First-principles data

bixbyite In₂O₃, S_O, charge state +2 by r2SCAN meta-GGA (remark: such values missed their lab check, which had only other elements) → initial-state In 3d binding-energy shift from the perfect crystal (one atom 3.5 Å from the defect's centre) 0.62 eV, initial-state In 3d binding-energy shift from the perfect crystal (one atom 4.2 Å from the defect's centre) 0.93 eV
CuAu-type In₀.₅Ga₀.₅As, Y_Ga, alternating In and Ga (001) planes (real alloy largely random), charge state 0 by r2SCAN meta-GGA (remark: such values missed their lab check, which had only other elements; one k-point can split like atoms by about 0.3 eV) → initial-state In 3d binding-energy shift from the perfect crystal (mean over 8 atoms 4.2 Å from the defect's centre) 0.01 eV, initial-state Ga 2p binding-energy shift from the perfect crystal (mean over 4 atoms 4.3 Å from the defect's centre) -0.08 eV
zinc-blende InP, C_P, charge state -1 by r2SCAN meta-GGA (remark: such values missed their lab check, which had only other elements; one k-point can split like atoms by about 0.3 eV) → initial-state In 3d binding-energy shift from the perfect crystal (mean over 4 atoms 2.2 Å from the defect's centre) -0.47 eV, initial-state P 2p binding-energy shift from the perfect crystal (mean over 12 atoms 4.1 Å from the defect's centre) -0.28 eV